First-principles data

Q: What does r2SCAN give for tetragonal (P42/nmc) ZrO2 with Si on 6.25% of the cation sites (clamped to the polar phase's (001) plane at +1% biaxial strain, in its own lowest orientation, one quasi-random Zr30Si2O64 cell) (remark: not checked against measurements; the tetragonal cell is distorted, and is tetragonal only on average)?
A: The ε<sub>∞</sub> (mean) is 4.87.

Q: What does HSE06 give for La–Y co-doped polar o-phase Hf<sub>0.5</sub>Zr<sub>0.5</sub>O<sub>2</sub> (Pca2_1) with La on 3.12% and Y on 3.12% of cation sites, compensated by vacancies on 1.56% of O sites (fully relaxed, single Hf<sub>15</sub>Zr<sub>15</sub>LaYO<sub>63</sub> SQS) (remark: not checked against measurements)?
A: The ε<sub>∞</sub> (mean) is 4.51.

Task: estimate the PBEsol result for P42/nmc tetragonal HfO<sub>2</sub> containing 6.25% titanium on the metal sites (polar-phase (001) in-plane lattice, ε<sub>∥</sub> = -1%, this phase in its lowest-energy epitaxial orientation, single quasirandom Hf<sub>30</sub>Ti<sub>2</sub>O<sub>64</sub> supercell) (remark: not checked against measurements; the tetragonal cell is distorted, and is tetragonal only on average).
Answer: ε<sub>∞</sub> (mean) 5.24

Q: What does r2SCAN+rVV10 give for ZrO<sub>2</sub>, tetragonal, S.G. P42/nmc, cation sites 6.25% La and 6.25% Ta (polar-phase (001) in-plane lattice, ε<sub>∥</sub> = 0%, this phase in its lowest-energy epitaxial orientation, single quasirandom Zr<sub>28</sub>La<sub>2</sub>Ta<sub>2</sub>O<sub>64</sub> supercell) (remark: not checked against measurements)?
A: The ε<sub>∞</sub> (mean) is 5.06.

Task: estimate the r2SCAN+rVV10 result for m-phase Hf<sub>0.5</sub>Zr<sub>0.5</sub>O<sub>2</sub> (P21/c) containing yttrium at 6.25% and tantalum at 6.25% of all cations (fully relaxed, single Hf<sub>14</sub>Zr<sub>14</sub>Y<sub>2</sub>Ta<sub>2</sub>O<sub>64</sub> SQS) (remark: not checked against measurements).
Answer: ε<sub>∞</sub> (mean) 4.75

Q: What does PBEsol give for Nb-substituted orthorhombic Pca2_1 ZrO<sub>2</sub> (Nb on 12.5% of cation sites) compensated by vacancies on 3.12% of cation sites (fully relaxed, single Zr<sub>27</sub>Nb<sub>4</sub>O<sub>64</sub> SQS) (remark: not checked against measurements)?
A: The ε<sub>∞</sub> (mean) is 5.66.

Task: estimate the HSE06 result for the P21/c monoclinic phase of HfO<sub>2</sub> with Ni dopants at 3.12% of cation sites and charge-neutralizing O vacancies at 1.56% of sites (fully relaxed, single Hf<sub>31</sub>NiO<sub>63</sub> SQS) (remark: not checked against measurements).
Answer: ε<sub>∞</sub> (mean) 4.24

Task: estimate the HSE06 result for polar orthorhombic HfO<sub>2</sub> (space group Pca2_1) with 3.12% of the cations replaced by Nb and 1.56% of the anions replaced by N (fully relaxed, single Hf<sub>31</sub>NbO<sub>63</sub>N SQS) (remark: not checked against measurements).
Answer: ε<sub>∞</sub> (mean) 4.51